{"compound": "atomic N adsorbate on the Pt(111) slab", "system": "N at its most stable site, 2.1 atoms/nm²", "method": "rev-vdW-DF2", "remark": "this method missed its lab check on pure metals", "adsorption energy (N taken from gaseous NH3 minus 3/2 H2, negative if exothermic) [eV]": 1.01}
{"compound": "5-layer stack of WSe2 in AbA BcB CbC BaB AbA stacking", "system": "sites labeled bottom to top, uppercase for anions and lowercase for cations", "method": "LDA", "remark": "not checked against measurements", "spacing between the facing atomic planes of layers 1 and 2 (from the bottom) [Å]": 3.081, "spacing between the facing atomic planes of layers 2 and 3 (from the bottom) [Å]": 3.073, "spacing between the facing atomic planes of layers 3 and 4 (from the bottom) [Å]": 3.090, "spacing between the facing atomic planes of layers 4 and 5 (from the bottom) [Å]": 3.064}
{"compound": "a-InGaZnO4 (low density, 4.75 g/cc)", "system": "Zn atom (bonded to 4 O at 1.92 to 2.07 Å), sample 4, generated by quenching, no defect introduced", "method": "LAK on r2SCAN geometries", "remark": "such values missed their lab check; a learned potential made the glass", "quadrupole coupling C_Q of ⁶⁷Zn [MHz]": 33.6}
{"compound": "the reaction CH3N(CH3)CH2CHN(CH3)CH3* → CH3N(CH3)CHCHN(CH3)CH3* + H* on Co(0001)", "method": "harmonic transition-state theory on rev-vdW-DF2", "remark": "this method missed its lab check on barriers", "log10 of the forward rate constant in s⁻¹ (200 °C)": 9.7, "log10 of the forward rate constant in s⁻¹ (300 °C)": 10.3, "log10 of the forward rate constant in s⁻¹ (400 °C)": 10.7, "log10 of the backward rate constant in s⁻¹ (300 °C, per site at unit coverages)": 6.7}
{"compound": "θ-TaN", "system": "diffusion of N-site F via N vacancies, path: the lowest for long-range travel within one plane", "method": "r²SCAN", "remark": "a doubtful electronic state; not checked against measurements", "migration barrier [eV]": 3.58}
{"compound": "Co_i in a-SiCN:H ([H] = 39 at.%)", "system": "most stable site in each amorphous cell, cell-averaged", "method": "HSE06 on r2SCAN geometries", "remark": "not checked against measurements; the glass is a bond-switching model; this method may prefer other sites; charge or spin leaves the guest in some cells; an electronic state is unsure; inside a band", "transition level above valence band (+3/+2) [eV]": -1.00}
{"compound": "amorphous In-Ga-Zn-O (In:Ga:Zn = 1:3:6)", "system": "O atom (neighbours Ga at 1.88 Å (which has 4 O), Zn at 1.93 Å (4 O), Zn at 1.96 Å (4 O)), non-defective cell, melt-quench realization 3, spectrum broadened by 1 eV, photon energies calibrated using the experimental ZnO peak", "method": "r2SCAN with half a core hole", "remark": "such values missed their lab check; a learned potential made the glass", "onset of the O K-edge absorption (where the cross-section reaches 0.25 Mb) [eV]": 532.33, "centroid of the O K-edge absorption (over 528 to 548 eV) [eV]": 538.57, "peak energy of the O K-edge absorption (the only peak) [eV]": 537.1}
{"compound": "Si", "space_group": "Fd-3m", "system": "Sn on Si's site at the 30° Shockley partial, Burgers vector 1/6⟨112⟩, line along ⟨110⟩, glide plane (111), core structure: glide set, with its core atoms paired along the line, one defect per 15.4 Å of line", "method": "r²SCAN", "remark": "this method missed its lab check", "binding energy to the dislocation (positive if they attract, charge 0) [eV]": 0.33}
{"compound": "the aqueous half-reaction [SnCl(OH)4(H2O)]⁻ + 2 H⁺ + 2 e⁻ ⇌ [SnCl(OH)2]⁻ + 3 H2O", "method": "ωB97M-V/C-PCM//B3LYP-D4 with no outer waters", "remark": "the same calculation in ωB97M-V/SMD missed its lab check", "standard reduction potential vs SHE [V]": 0.33}
{"compound": "cleavage of the Si-H bond in SiHF2-H by aqueous F⁻", "system": "associative pathway, 3 additional explicit waters, etchant concentration 1 mol/L", "method": "ωB97M-V/SMD//B3LYP-D4", "remark": "this method missed its lab check", "gas-phase electronic part of the Gibbs energy barrier at 25 °C [kJ/mol]": 169.5, "continuum solvation part of the Gibbs energy barrier at 25 °C [kJ/mol]": -78.9, "zero-point part of the Gibbs energy barrier at 25 °C [kJ/mol]": -6.3, "thermal enthalpy part of the Gibbs energy barrier at 25 °C [kJ/mol]": -8.4, "entropic (-TΔS) part of the Gibbs energy barrier at 25 °C [kJ/mol]": 18.8}
{"compound": "amorphous In-Ga-Zn-O (In:Ga:Zn = 4:1:1)", "system": "H atom (neighbours Zn at 1.75 Å (which has 4 O), Ga at 1.80 Å (4 O), In at 2.40 Å (4 O); nearest O at 2.52 and 2.55 Å) at an O vacancy holding one H (charge 0; as H on metal; the missing O was bonded to 2 In, 1 Ga and 1 Zn; nearest metals Zn at 1.9 Å, In at 1.9 Å, Zn at 2.7 Å, In at 2.7 Å and In at 3.5 Å)", "method": "r²SCAN", "remark": "not checked against measurements; a learned potential made the glass; it may ionize in a larger cell; this form is never the stable one in HSE06", "isotropic ¹H hyperfine coupling [MHz]": 39.1, "principal ¹H hyperfine value (smallest in size) [MHz]": 37.6, "principal ¹H hyperfine value (middle in size) [MHz]": 37.8, "principal ¹H hyperfine value (largest in size) [MHz]": 41.9}
{"compound": "gas-phase dissociation GaH2(NMe3) → GaH(NMe3) + H", "method": "PBE0-D3(BJ)//ωB97X-D3(BJ)", "remark": "not checked against measurements", "bond dissociation energy at 0 K [eV]": 1.97}
{"compound": "the aqueous cleavage of the B-N bond of B(OH)2-NHSiH3 (a cluster model of SiBN) by OH⁻", "system": "3 further explicit waters, etchant at 1 mol/L, associative path", "method": "ωB97M-V/C-PCM//B3LYP-D4", "remark": "this method missed its lab check", "Gibbs energy of the product complex relative to the separated reactants (25 °C) [kJ/mol]": -17.4}
{"compound": "monoclinic HfO2(010) between Mo(110) electrodes", "system": "mean line of the regular Mo atoms inside the electrode in a stack", "method": "PBEsol ΔSCF on r2SCAN geometries", "remark": "one small model of the interface", "core-level Mo 3d5/2 binding energy (from the Fermi level, calibrated to one measured line) [eV]": 228.18}
{"compound": "the gas-phase protolysis MoOCl3 + HI → MoOCl2I + HCl", "method": "transition-state theory with Eckart tunneling on PW6B95-D3(BJ)//ωB97X-D3(BJ)", "remark": "the same calculation in ωB97M-V missed its lab check on rates", "log10 of the rate constant in cm³ molecule⁻¹ s⁻¹ (100 °C, high-pressure limit)": -13.3, "log10 of the rate constant in cm³ molecule⁻¹ s⁻¹ (200 °C, high-pressure limit)": -13.3, "log10 of the rate constant in cm³ molecule⁻¹ s⁻¹ (300 °C, high-pressure limit)": -13.3, "log10 of the rate constant in cm³ molecule⁻¹ s⁻¹ (400 °C, high-pressure limit)": -13.3}
{"compound": "amorphous gallium zinc oxide (1:5 Ga:Zn) with one O replaced by Cl", "system": "O site originally coordinated by Ga (1.82 Å) and three Zn (1.94, 2.07 and 2.11 Å)", "method": "HISS", "remark": "a learned potential made the glass; not checked against measurements; one site in one model; the ion has left its site, so it's more like an interstitial near a neutral vacancy", "transition level below conduction band (+1/-1) [eV]": 0.25}
{"compound": "the aqueous cleavage of the Ga-P bond of GaCl2(H2O)-PH2 (a cluster model of GaP) by HBr", "system": "3 further explicit waters, etchant at 1 mol/L, its parts already together, a path on which the metal first binds the new group", "method": "ωB97M-V/SMD//B3LYP-D4", "remark": "this method missed its lab check; includes the metal's uptake of water; the metal may hold too few waters", "Gibbs energy of the reactant complex relative to the separated reactants (25 °C) [kJ/mol]": 13.3, "Gibbs energy of the first transition state relative to the separated reactants (H transfer, 25 °C) [kJ/mol]": 43.0, "Gibbs energy of the first intermediate relative to the separated reactants (with the bond whole and no new group other than water on the metal, 25 °C) [kJ/mol]": 10.0, "Gibbs energy of the second transition state relative to the separated reactants (Ga-Br forms, 25 °C) [kJ/mol]": 15.5, "Gibbs energy of the second intermediate relative to the separated reactants (with the bond whole and a new group other than water on the metal, 25 °C) [kJ/mol]": -10.2, "Gibbs energy of the product complex relative to the separated reactants (25 °C) [kJ/mol]": -28.4}
{"compound": "gas-phase EI fragmentation pathway C2F3 + e⁻ → [CF2]⁺ + CF + 2e⁻", "system": "parent molecule: trifluorovinyl radical", "method": "PBE0-D3(BJ)//ωB97X-D3(BJ)", "remark": "not checked against measurements", "thermochemical threshold energy at 0 K [eV]": 14.30}
{"compound": "loss of one F atom from adsorbed SiH3F to the surface, forming SiH3* and F*, on Si-terminated WSi2(112) in the tetragonal phase", "method": "rev-vdW-DF2", "remark": "this method missed its lab check", "activation barrier from the adsorbed reactant [eV]": 0.57, "energy of the transition state relative to the gas-phase reactant [eV]": 0.29}
{"compound": "amorphous In-Ga-Zn-O (In:Ga:Zn = 4:2:3)", "system": "O atom (neighbours Ga at 1.84 Å (which has 3 O), Zn at 1.90 Å (4 O), In at 2.08 Å (5 O); 2.02 Å from the defect) at an O vacancy holding one H (charge +1; as H on metal; the missing O was bonded to 2 In and 2 Ga; nearest metals Ga at 1.8 Å, Ga at 2.1 Å, In at 2.5 Å, In at 2.5 Å and Zn at 3.2 Å)", "method": "r²SCAN", "remark": "not checked against measurements; a learned potential made the glass; without the cell's charged background, about 0.2 eV higher per unit of positive charge; with the core hole its sign may differ", "initial-state O 1s binding-energy shift (relative to its element's mean in the defect-free film) [eV]": 0.16, "initial-state O 1s binding-energy shift (relative to the same atom without the defect) [eV]": 0.57}
{"compound": "Al dopant on the Hf site at the 180° (010) domain wall in orthorhombic Pca2_1 HfO2", "system": "DW type: tetragonal pattern conserved with no polar-layer offset, charge: -1, defect position in nonpolar parent cell: (0, 0, 0), DW area per defect: 53 Å²", "method": "r2SCAN+rVV10", "remark": "not checked against measurements; uncorrected for its images' field, which can attract the wall", "size of its energy difference between the two domains [eV]": 0.001}
{"compound": "isolated TiO2(112) slab of 6 cation layers cleaved from bulk anatase (I41/amd)", "system": "in-plane cell optimized, areas taken as A_0 (as cut), no surface passivation", "method": "HSE06 on r2SCAN+rVV10 geometries", "remark": "this method missed its lab check; the k-mesh can miss a band edge", "ionisation energy (from the bulk band edge, mean of both faces) [eV]": 8.98}
{"compound": "SiH2Br2 adsorbed on Mo/Si-terminated tetragonal MoSi2(110)", "method": "RPBE//rev-vdW-DF2", "remark": "the same calculation in rev-vdW-DF2 missed its lab check on binding energies; a pose with a barely broken bond is lower; some starts fell apart, so it may be short-lived", "harmonic free energy of adsorption at 10 Pa (200 °C) [eV]": 0.34, "harmonic free energy of adsorption at 10 Pa (300 °C) [eV]": 0.60, "harmonic free energy of adsorption at 10 Pa (400 °C) [eV]": 0.85}
{"compound": "gas-phase reaction Ga(OEt) → Ga + OEt", "method": "PBE0-D3(BJ)", "Ga-O distance to the leaving ligand in the reactant [Å]": 1.790, "total Wiberg-Mayer bond order to the leaving ligand": 1.01, "relaxed force constant of the bond that breaks [N/m]": 279, "Bader charge on the leaving ligand in the reactant [e]": -0.68, "electronic dissociation energy to unrelaxed fragments [kJ/mol]": 397}
{"compound": "methylated a-SiO2 slab modeling SiOCH, bearing 2.8 Si-CH3 groups and 1.4 OH groups per nm²", "system": "reaction O-[C3H9Si]* + Hf(NMe2)4 → O-Hf(NMe2)3* + [C3H9Si]NMe2 (Hf(NMe2)4 = tetrakis(dimethylamido)hafnium) at a full inhibitor layer of (dimethylamino)trimethylsilane (bound by SiMe3(NMe2) + H* → SiC3H9* + C2H7N; 0.7 per nm²), simulation cell cross-section 1.45 nm²", "method": "HSE06-D3(BJ)//r2SCAN+rVV10", "remark": "not checked against measurements; an unconfirmed saddle; one patch of a glass that a learned potential made; the slab may have a lower form", "transition-state energy (relative to the separated reactants) [eV]": 0.65, "activation barrier (from the adsorbed state) [eV]": 1.61}
{"compound": "P63mc phase of ZnO incorporating 1.2×10²¹ Ca atoms per cm³ in place of 2.78% of its Zn atoms", "system": "neutral dopants in a periodic supercell, undoped r2SCAN lattice parameters, without SOC", "method": "r²SCAN", "remark": "not checked against measurements", "number of free carriers per dopant in the host's bands": 0.00}
{"compound": "amorphous Al2O3 on amorphous InGaZnO4", "system": "O vacancy with added N (charge 0; spin moment 1 μB; 0.6 Å into the amorphous InGaZnO4 from the interface; nearest its centre are N at 0.0 Å, Al at 1.8 Å and Ga at 2.0 Å) in a stack", "method": "PBEsol on HSE06 geometries", "remark": "atoms' shifts narrowly missed their lab check; one small model of the interface", "initial-state O 1s binding-energy shift caused by the defect (one atom 3.3 Å from the defect's centre) [eV]": -0.23, "initial-state O 1s binding-energy shift caused by the defect (one atom 3.7 Å from the defect's centre) [eV]": -0.19, "initial-state In 3d binding-energy shift caused by the defect (one atom 3.8 Å from the defect's centre) [eV]": -0.12}
{"compound": "SnO2 (rutile) (331)[1-10] STGB", "method": "r²SCAN", "remark": "from thin grains and few k-points, so it can be tenths of an eV off; the two grains' band edges are offset, which narrows the gap; a lower structure may exist", "computed band gap [eV]": 1.26}
{"compound": "capacitor stack at 0 V (film: wurtzite AlN (0001), both electrodes: B-terminated TiB2 (0001))", "system": "idealized single-domain stack with sharp interfaces, film of 8 cation planes, its in-plane lattice imposed on TiB2 (AlB2 prototype)", "method": "r2SCAN+rVV10", "remark": "this method missed its lab check; includes any change in the interface's bonding", "change in the electron barrier on polarization switching (pointing away from the electrode minus toward it) [eV]": -1.22, "change in the electron barrier on polarization switching (pointing away from the electrode minus toward it, scaled to a thick film) [eV]": -1.17, "effective screening length [Å]": -0.038}
{"compound": "gas-phase dissociative electron attachment e⁻ + nPr → C3H6 + H⁻", "system": "parent molecule: propyl radical", "method": "ωB97M-V//ωB97X-D3(BJ)", "remark": "not checked against measurements", "thermochemical threshold energy at 0 K [eV]": 0.63}
{"compound": "CoSi2(110) slab with one As atom substituted at the Co site 3.8 Å below its Co/Si-terminated surface", "method": "r2SCAN+rVV10 on rescaled rev-vdW-DF2 geometries", "remark": "the same calculation in rev-vdW-DF2 missed its lab check on pure metals", "substitution energy (As taken from gaseous AsH3 minus 3/2 H2, Co returned to ferromagnetic solid Co) [eV]": 1.63}
{"compound": "4H-SiC", "system": "interstitial Pt atom (Pt_i), net magnetization 1 μB (q = -1), 0 μB (q = -2)", "method": "DD-r2SCAN", "remark": "such values missed their lab check", "emission width at 0 K (hole capture at charge -2) [eV]": 0.42}